{"compound": "Ba2Ni7F18", "space_group": "P-1", "method": "r2SCAN+U", "rms displacement of Ba along the a axis at 298 K [Å]": 0.088, "rms displacement u_rms of Ba along [010] at T = 298 K [Å]": 0.093, "root-mean-square displacement of barium along the c axis at 298 K [Å]": 0.096, "rms displacement of Ni along the a axis at 298 K [Å]": 0.077, "rms displacement u_rms of Ni along [010] at T = 298 K [Å]": 0.077, "root-mean-square displacement of nickel along the c axis at 298 K [Å]": 0.078}
{"compound": "AgIn2SbO6", "space_group": "R3", "method": "r²SCAN", "directionally averaged high-frequency permittivity": 4.66}
{"compound": "Ba2La2ZnW2O12", "space_group": "R-3", "system": "electrons as charge carriers", "method": "r2SCAN+SOC", "remark": "The electrons are so heavy that they may hop rather than move in bands, which the calculation assumes", "absolute Seebeck coefficient S(T = 600 K) at doping level N = 1e+18 cm⁻³ [uV/K]": -796, "absolute Seebeck coefficient S(T = 600 K) at doping level N = 1e+19 cm⁻³ [uV/K]": -597, "absolute Seebeck coefficient S(T = 600 K) at doping level N = 1e+20 cm⁻³ [uV/K]": -399, "absolute Seebeck coefficient S(T = 600 K) at doping level N = 1e+21 cm⁻³ [uV/K]": -198}
{"compound": "alpha-NaOH", "system": "valence-band holes", "method": "HSE06+SOC", "absolute Seebeck coefficient S(T = 300 K) at doping level N = 1e+18 cm⁻³ [uV/K]": 712, "absolute Seebeck coefficient S(T = 300 K) at doping level N = 1e+19 cm⁻³ [uV/K]": 514, "absolute Seebeck coefficient S(T = 300 K) at doping level N = 1e+20 cm⁻³ [uV/K]": 320, "absolute Seebeck coefficient S(T = 300 K) at doping level N = 1e+21 cm⁻³ [uV/K]": 154}
{"compound": "SrGe4O9", "space_group": "P321", "system": "O 1s XPS peak, reference: IrO2, in space group 136", "method": "r²SCAN", "BE relative to the VBM [eV]": 528.62, "core-level shift [eV]": -1.38, "ΔBE (initial-state contribution) [eV]": -3.51, "final-state contribution to the CLS [eV]": 2.13}
{"compound": "Li2Si2O5", "space_group": "Pbcn", "method": "r²SCAN", "Fröhlich α (electrons)": 1.95, "Eb (electron polaron) [meV]": 190, "polaron mass for electrons [m_0]": 0.80, "average LO phonon energy [meV]": 95}
{"compound": "NaGaSi2O6 clinopyroxene", "method": "r²SCAN", "rms displacement of Si along the a axis at 298 K [Å]": 0.058, "rms displacement u_rms of Si along [010] at T = 298 K [Å]": 0.063, "root-mean-square displacement of silicon along the c axis at 298 K [Å]": 0.059, "rms displacement of O along the a axis at 298 K [Å]": 0.075, "rms displacement u_rms of O along [010] at T = 298 K [Å]": 0.080, "root-mean-square displacement of oxygen along the c axis at 298 K [Å]": 0.076}
{"compound": "Ta4WMo", "space_group": "P4/mmm", "method": "r²SCAN", "electron-phonon coupling strength": 0.70, "relative contribution of the three lowest phonon branches to λ [%]": 36, "superconducting Tc [K]": 3.3, "superconducting critical temperature Tc (anisotropic calculation) [K]": 3.7, "Tc (McMillan) [K]": 3.7, "Tc (Allen-Dynes) [K]": 3.8}
{"compound": "NaTlAc2Te4", "space_group": "P2/m", "system": "at 300 K", "method": "r2SCAN+rVV10", "cubic-to-harmonic force ratio in percent at classical thermal displacements": 22, "4ph percentage of the scattering rate of heat-carrying modes": 14, "100 × κC/(κP + κC)": 10}
{"compound": "BaNi2P2", "space_group": "I4/mmm", "method": "r²SCAN", "Drude plasma energy [eV]": 5.0, "square root of the mean-square Fermi velocity [×10⁶ m/s]": 0.52, "logarithmic moment ωln of the Eliashberg function [meV]": 15, "coupling-weighted RMS phonon energy [meV]": 21, "electron-phonon coupling constant λ times mean square phonon energy [meV²]": 280, "median phonon energy weighted by α²F(ω)/ω [meV]": 13}
{"compound": "pseudocubic Si3P4", "space_group": "P-43m", "system": "electrons as charge carriers", "method": "HSE06+SOC", "max. power factor/τ (Seebeck magnitude ≥ 100 μV/K, T = 600 K) [×10¹⁰ W/(m K² s)]": 26}
{"compound": "In7GeIrO8", "space_group": "F-43m", "method": "r²SCAN", "In root mean square displacement (1D RMSD) at 298 K [Å]": 0.081, "Ge root mean square displacement (1D RMSD) at 298 K [Å]": 0.066, "Ir root mean square displacement (1D RMSD) at 298 K [Å]": 0.059, "O root mean square displacement (1D RMSD) at 298 K [Å]": 0.082}
{"compound": "fcc Cu", "system": "T/K = 300", "method": "r²SCAN", "cubic-to-harmonic force ratio in percent at classical thermal displacements": 19, "4ph percentage of the scattering rate of heat-carrying modes": 17, "100 × κC/(κP + κC)": 1}
{"compound": "Na2Mg2FeH8", "space_group": "Pbam", "system": "electrons as charge carriers", "method": "r2SCAN+SOC", "absolute Seebeck coefficient S(T = 300 K) at doping level N = 1e+18 cm⁻³ [uV/K]": -596, "absolute Seebeck coefficient S(T = 300 K) at doping level N = 1e+19 cm⁻³ [uV/K]": -398, "absolute Seebeck coefficient S(T = 300 K) at doping level N = 1e+20 cm⁻³ [uV/K]": -204, "absolute Seebeck coefficient S(T = 300 K) at doping level N = 1e+21 cm⁻³ [uV/K]": -57}
{"compound": "Li2SeO4", "space_group": "R-3", "system": "T/K = 600", "method": "r²SCAN", "lattice thermal conductivity κL of an individual 100 nm crystallite along the a axis [W/mK]": 1.6, "grain-interior phonon thermal conductivity parallel to b at 100 nm grain size [W/mK]": 1.6, "lattice thermal conductivity κL of an individual 100 nm crystallite along the c axis [W/mK]": 2.4}
{"compound": "Bi6RuO12", "space_group": "P-1", "method": "r²SCAN", "magnetic moment [μ_B/atom]": 0.00}